1. Li2MgCdP2 (space group P-4m2): r2SCAN meta-GGA heat of formation -0.74 eV atom⁻¹
2. CuNbO3 (space group C2/m): r2SCAN meta-GGA mass density 4.93 g cm⁻³, energy relative to the most stable decomposition products 31 meV atom⁻¹, crystal binding energy relative to isolated atoms 5.91 eV atom⁻¹
3. Yb4Ir7Sb6 (space group Im-3m): DFT (PBE) heat of formation -0.57 eV atom⁻¹
4. AuGaSe2 (space group Ibam), orbitals: Au Ga Se: r²SCAN+rVV10 Se p contribution to the monolayer valence band maximum 28 %, relative Au-s weight at the conduction band edge of the isolated layer 0.0 %, Au-d weight at the CBM (freestanding layer) 0.0 %, relative Ga-s weight at the conduction band edge of the isolated layer 33 %, Ga p-projected share of the lowest unoccupied states of the isolated monolayer 0.0 %, relative Se-s weight at the conduction band edge of the isolated layer 0.0 %
5. PdI5Cl (space group Ima2): DFT (PBE) magnetization M 0.00 μB per atom
6. Ta3W2C4 (space group P-3m1): r2SCAN meta-GGA modulus of rigidity (G) 174.3 GPa, modulus of elasticity in tension 445 GPa
7. LiYZnAs2 (space group P3m1): r²SCAN+rVV10 theoretical band gap 0.64 eV
8. TbNiAl (space group P-62m): r2SCAN meta-GGA heat of formation -0.61 eV atom⁻¹
9. sodium hexathiohypodiphosphate (space group C2/m): HSE06 hybrid DFT theoretical minimum direct energy gap 4.23 eV, mass density 2.07 g cm⁻³, energy relative to the most stable decomposition products -48 meV atom⁻¹
10. KMn4AsS3 (space group Amm2): r2SCAN meta-GGA largest atomic magnetic moment 3.89 μ_B, magnetization 0.00 T, min(E_non-FM) − EFM -496 meV per magnetic atom
11. Al2VO4 (space group Imma): r²SCAN+U average volume per atom 9.6 Å³ per atom
12. KCrN2F4 (space group I-4m2): r²SCAN+U magnetization M 0.00 μB per atom
13. Tl2PdI4 (space group P21/c): r²SCAN+rVV10 average volume per atom 35.5 Å³ per atom
14. Rb2NiF4 (space group I4/mmm): r2SCAN meta-GGA largest atomic magnetic moment 1.69 μ_B, magnetization 0.00 T, min(E_non-FM) − EFM -70 meV per magnetic atom
15. CdAsO2Cl (space group P21): a learned potential, on a structure that the potential relaxed and DFT didn't volume of the MLFF-optimized structure without DFT optimization 16.75 Å³ per atom, ΔEf with both energy and relaxation from an ML potential instead of DFT -1.390 eV atom⁻¹, ΔE_MLIP vs. competing phases (MLIP-relaxed, not DFT-relaxed) 0.0 meV atom⁻¹
16. Sr2AsF (space group I-42d): r2SCAN meta-GGA heat of formation -2.19 eV atom⁻¹